{"compound": "AgAcOSe", "space_group": "P4/nmm", "method": "r²SCAN", "number of 2p electrons per oxygen atom in filled states": 4.6, "occupied O 2p band center relative to the valence band maximum [eV]": -2.68, "number of 4p electrons per selenium atom in filled states": 4.7, "occupied Se 4p band center relative to the valence band maximum [eV]": -2.35}
{"compound": "Ni5HfP4", "space_group": "Immm", "method": "r²SCAN", "density of states at the Fermi level [per eV per atom]": 0.49}
{"compound": "CoMnB2", "space_group": "Pmc21", "method": "r²SCAN", "number of 3d electrons per manganese atom in filled states": 5.8, "occupied Mn 3d band center relative to the Fermi level [eV]": -2.84, "number of 3d electrons per cobalt atom in filled states": 7.8, "occupied Co 3d band center relative to the Fermi level [eV]": -2.35, "number of 2p electrons per boron atom in filled states": 2.7, "occupied B 2p band center relative to the Fermi level [eV]": -5.53}
{"compound": "Ni2In-type NiFeGe", "method": "r²SCAN", "Bader volume averaged over Fe sites [Å³]": 10.7, "Bader volume averaged over Ni sites [Å³]": 11.6, "Bader volume averaged over Ge sites [Å³]": 14.0}
{"compound": "Ca2CuO2I", "space_group": "R-3m", "method": "r²SCAN", "energy offset between the first and second valence bands [eV]": 0.00}
{"compound": "Pt4Rh4Cr", "space_group": "I4/mmm", "method": "r²SCAN", "11 component of the elastic stiffness tensor in Voigt notation [GPa]": 432, "12 component of the elastic stiffness tensor in Voigt notation [GPa]": 136, "13 component of the elastic stiffness tensor in Voigt notation [GPa]": 186, "33 component of the elastic stiffness tensor in Voigt notation [GPa]": 368, "44 component of the elastic stiffness tensor in Voigt notation [GPa]": 155, "66 component of the elastic stiffness tensor in Voigt notation [GPa]": 98.0}
{"compound": "Mn2ZnSe4", "space_group": "Fd-3m", "method": "r²SCAN", "ε2 at 0.5 eV excluding the intraband (Drude) term": 35, "ε2 at 0.75 eV excluding the intraband (Drude) term": 23, "ε2 at 1 eV excluding the intraband (Drude) term": 13, "ε2 at 1.25 eV excluding the intraband (Drude) term": 11, "ε2 at 1.5 eV excluding the intraband (Drude) term": 4.8, "ε2 at 2 eV excluding the intraband (Drude) term": 5.0}
{"compound": "VMn3Ru4", "space_group": "Pmmm", "method": "r²SCAN", "magnetic moment on the vanadium atom [Bohr magnetons]": 0.13}
{"compound": "GaZn2NiBa", "space_group": "P4/mmm", "method": "r²SCAN", "density of states at the Fermi level [per eV per atom]": 0.53}
{"compound": "GaInCaF6", "space_group": "P312", "method": "r²SCAN", "electron effective mass mn* (density of states) [m0]": 0.73, "effective density of states for electrons at T = 300 K [cm^-3]": 1.6e+19, "energy difference between the first and second conduction bands [eV]": 1.40, "hole effective mass [m0]": 1.9, "effective hole mass for density of states calculations [m0]": 2.8, "hole effective density of states (Nv) at 300 K [cm^-3]": 1.2e+20}
{"compound": "MnAcCsTe3", "space_group": "P21/m", "method": "r2SCAN+rVV10", "Mn–Te nearest-neighbor distance [angstrom]": 2.70, "Ac–Te nearest-neighbor distance [angstrom]": 3.29, "Cs–Te nearest-neighbor distance [angstrom]": 3.83}
{"compound": "Ag4Zr", "space_group": "Pnma", "method": "r²SCAN", "Bader volume averaged over Zr sites [Å³]": 14.6, "Bader volume averaged over Ag sites [Å³]": 18.8}
{"compound": "ordered Cd0.25Zn0.75Al2S4", "space_group": "R3m", "method": "r²SCAN", "formation energy relative to the convex hull [meV per atom]": 10, "E_coh [eV/atom]": 4.09, "mass density [g/cc]": 3.35}
{"compound": "PdHoLaSe3", "space_group": "P21/m", "method": "r²SCAN", "electric field gradient (EFG) Vzz at lanthanum nuclei [×10²¹ V/m²]": 7.05, "EFG asymmetry (La)": 0.64, "unsigned quadrupole coupling constant (QCC) of La [MHz]": 35.1, "maximum lanthanum nuclear quadrupole resonance (NQR) frequency [MHz]": 7.20}
{"compound": "ScCoSr2O6", "space_group": "C2/m", "method": "r2SCAN+U", "net spin moment [Bohr magnetons per atom]": 0.20}
{"compound": "Gd2UO6", "space_group": "Immm", "method": "r²SCAN", "electron mass parallel to the a-axis [m0]": 1.4, "effective mass of electrons along the crystallographic b axis [m0]": 31}
{"compound": "GaPdNb", "space_group": "P63/mmc", "method": "r²SCAN", "ε2 at 0.5 eV excluding the intraband (Drude) term": 63, "ε2 at 0.75 eV excluding the intraband (Drude) term": 33, "ε2 at 1 eV excluding the intraband (Drude) term": 27, "ε2 at 1.25 eV excluding the intraband (Drude) term": 32, "ε2 at 1.5 eV excluding the intraband (Drude) term": 25, "ε2 at 2 eV excluding the intraband (Drude) term": 25}
{"compound": "HfTiMoNi", "space_group": "F-43m", "method": "r²SCAN", "wavelength at the reflectance minimum [nm]": 470, "reflectivity at the dip wavelength [%]": 47}
{"compound": "K2PbS2O8", "space_group": "R-3m", "method": "r²SCAN", "bulk modulus K [GPa]": 48}
{"compound": "HfOS", "space_group": "P4/nmm", "method": "r²SCAN", "11 component of the elastic stiffness tensor in Voigt notation [GPa]": 311, "12 component of the elastic stiffness tensor in Voigt notation [GPa]": 142, "13 component of the elastic stiffness tensor in Voigt notation [GPa]": 123, "33 component of the elastic stiffness tensor in Voigt notation [GPa]": 289, "44 component of the elastic stiffness tensor in Voigt notation [GPa]": 103, "66 component of the elastic stiffness tensor in Voigt notation [GPa]": 115}
{"compound": "Yb2Au", "space_group": "Pnma", "method": "r²SCAN", "Fermi-level DOS including spin-orbit effects [per eV per atom]": 2.38}
{"compound": "ordered CaTe0.5Se0.25S0.25", "space_group": "P2/m", "method": "r2SCAN+rVV10", "number of 3p electrons per sulfur atom in filled states": 5.4, "occupied S 3p band center relative to the valence band maximum [eV]": -2.49}
{"compound": "SrO2", "space_group": "I4/mmm", "method": "r²SCAN", "B/G ratio": 1.77, "P-wave velocity VP [km s⁻¹]": 5.65, "sound velocity vT (shear mode) [km s⁻¹]": 3.20, "average sound velocity [km s⁻¹]": 3.56, "Debye temperature θD [K]": 441, "minimum lattice contribution to the thermal conductivity [W/mK]": 1.2}
{"compound": "Pd3CuF9", "space_group": "Cc", "method": "r2SCAN+U", "Bader volume averaged over Cu sites [Å³]": 10.4, "Bader volume averaged over Pd sites [Å³]": 15.9, "Bader volume averaged over F sites [Å³]": 13.8}
{"compound": "Ga2RuCo", "space_group": "P4/mmm", "method": "r²SCAN", "CIELAB lightness L*": 77, "a*": 1, "CIELAB b*": 5, "CIELAB chroma": 6}
{"compound": "VMgN2", "space_group": "P2/c", "method": "r²SCAN", "electron effective mass mn* (density of states) [m0]": 1.8, "effective density of states for electrons at T = 300 K [cm^-3]": 6.1e+19, "energy separation to the next conduction band of the same spin [eV]": 0.14, "hole effective mass [m0]": 1.1, "effective hole mass for density of states calculations [m0]": 1.4, "hole effective density of states (Nv) at 300 K [cm^-3]": 4.4e+19}
{"compound": "AuBiS2", "space_group": "Cm", "method": "r2SCAN+rVV10", "energy offset between the first and second valence bands [eV]": 0.03}
{"compound": "Sc2Cu2O5", "space_group": "Pna21", "method": "r²SCAN", "number of 3d electrons per copper atom in filled states": 9.2, "occupied Cu 3d band center relative to the valence band maximum [eV]": -2.33, "number of 3d electrons per scandium atom in filled states": 1.2, "occupied Sc 3d band center relative to the valence band maximum [eV]": -3.84, "number of 2p electrons per oxygen atom in filled states": 5.1, "occupied O 2p band center relative to the valence band maximum [eV]": -3.47}
{"compound": "Al2IrTi3N", "space_group": "Fd-3m", "method": "r²SCAN", "cell volume per atom [Å³/atom]": 13.5}
{"compound": "Ni2CoCr", "space_group": "Pmmn", "method": "r²SCAN", "NN Ni–Ni separation [angstrom]": 2.46, "Co–Ni nearest-neighbor distance [angstrom]": 2.48, "Cr–Co nearest-neighbor distance [angstrom]": 2.49}
{"compound": "CuRh2Ca2Si3", "space_group": "Amm2", "method": "r²SCAN", "enthalpy of formation [eV/atom]": -0.82}
{"compound": "ZnIn2TeSe3", "space_group": "P1", "method": "r2SCAN+rVV10 shifted to the HSE06 gap", "long-wavelength refractive index": 2.71, "ε∞": 7.33, "refractive index at 589 nm": 3.08, "long-wavelength Δn": 0.077, "589 nm birefringence": 0.065, "lowest photon energy with direct absorption coefficient α_dir ≥ 1 μm⁻¹ [eV]": 1.80}